crystal & case & method & remark & result \\
\hline
interface between SiO₂ and Si(001) & Si dangling bond (backed by three Si, a model of the Pb1 centre) with added OH near the interface, 0.7 Å into the Si from interface 2 & r2SCAN & one site in one model; shallow levels aren't counted; a lower structure may be missing & stable charge state throughout the Si band gap 0.00 e \\
polar o-HfO₂ co-doped on the cation sublattice with Lu (12.5%) and Ta (12.5%) & stress-free, one quasi-random Hf24Lu4Ta4O64 cell, uniform polarization reversal with oxygen crossing the cation planes, through Pbcm & r2SCAN & not checked against measurements & polarization switching barrier 169.0 meV per formula unit; total energy change on polarization reversal with the dopant configuration frozen 0.0 meV per formula unit; ½ΔP on switching, c-axis component 69.2 μC/cm2 \\
Br/Si(100)-(2×1) (two Br per dimer, one on each atom) & one impact of a neutral 50 eV Ar atom, incident at 75° from the normal, on a line that passes 1.68 Å from Br 2.1 Å above the top and 0.29 Å from Br 2.1 Å above the top, slab at 0 K, depths below the host's highest atom, negative above it & r2SCAN molecular dynamics & one trajectory, not a mean & instantaneous penetration depth of the projectile at 25.9 fs -4.53 Å; instantaneous penetration depth of the projectile at 30.2 fs -4.37 Å; instantaneous penetration depth of the projectile at 55.7 fs -3.87 Å; instantaneous penetration depth of the projectile at 81.5 fs -3.95 Å; instantaneous penetration depth of the projectile at 84.2 fs -4.01 Å; instantaneous penetration depth of the projectile at 99.1 fs -4.63 Å \\
amorphous InGaZnO4 of low density (5.24 g/cm³) & O atom (bonded to 2 In and 1 Zn; 3.45 Å from the defect) at interstitial H (charge -1; as H on metal; nearest metals Zn at 1.7 Å, Zn at 1.8 Å, In at 3.1 Å, In at 3.4 Å and Zn at 3.7 Å) & LAK on r2SCAN geometries & such values missed their lab check; a learned potential made the glass; the structure isn't a minimum in HSE06; usually not the lowest form at this charge; includes a lasting rearrangement of the glass; the sign means little, as η is near 1 & C_Q (e²qQ/h) of ¹⁷O -4.37 MHz \\